Within r²SCAN+rVV10//rev-vdW-DF2, the step AlH(CH3)2* → AlH(CH3)* + CH3* on the (110) surface of NiAl, Al/Ni-terminated, precovered with 1.2 iPr-dad per nm² (1.64 nm² cell, iPr-dad: 1,4-diisopropyl-1,4-diazabutadiene) (remark: this method puts whole depositions too far uphill) is found to have a ΔE of reaction with adsorbates at infinite separation of 0.21 eV.